Simulation summary

sodium tetrachlorobismuthate (NaBiCl4) in C2/m / r2SCAN meta-GGA (remark: doubtful: it includes the strain energy of another functional's geometry) / formation energy: -1.4 eV atom⁻¹
NiPd in P-6m2 / DFT (PBEsol) / length of lattice vector a: 2.657 Å / length of lattice vector c: 4.170 Å / crystallographic density Dx: 10.75 g/cm^3 / nearest-neighbor distance averaged over all atoms: 2.588 Å / shortest interatomic distance d_min: 2.588 Å
CIY, nitrogen incorporated on the carbon sublattice in a sheet, N doping level: 12.5% / DFT (PBEsol) (remark: doubtful) / vacuum work function: 4.5 eV
Co3V2Si4 in P-3m1, neutral Si interstitial, 36-atom cell, from the pure elements / PET-OMat-S (machine-learned potential) / E_f: -1.8 eV
orthorhombic copper germanium selenide in Imm2 / PBE+D3(BJ) / average DOS within approximately ±0.2 eV of the Fermi level: 0.172 states/eV per atom
ordered In0.8Ga0.2As in Cm, neutral arsenic antisite on the indium site (site 1 of 4), 30-atom supercell / r2SCAN+rVV10 / calculated electronic gap between occupied and empty levels: 0.000 eV
ordered Cd0.5Hg0.5S0.5Te0.5(11-20) in P3m1, film 4.4 angstroms in thickness / HSE06 hybrid DFT / calculated band gap: 2.7 eV
AgAl2Co(110) in P4/mmm, film 4.0 angstroms in thickness / DFT (PBEsol) / nearest-neighbor distance averaged over all atoms: 2.506 Å / slab thickness between the outermost nuclei: 2.131 Å / shortest interatomic distance d_min: 2.407 Å